{"compound": "Ba2MnS3F2", "space_group": "Pnma", "method": "r²SCAN", "magnitude of C_Q(Mn) [MHz]": 45.1, "highest ν_NQR(Mn) [MHz]": 13.2, "V_zz(F) [×10²¹ V/m²]": 0.168, "EFG asymmetry (F)": 0.44}
{"compound": "thallium silver titanium telluride TlAgTiTe3", "space_group": "P21/m", "method": "r2SCAN+rVV10", "magnitude of C_Q(Ti) [MHz]": 13.6, "highest ν_NQR(Ti) [MHz]": 2.91}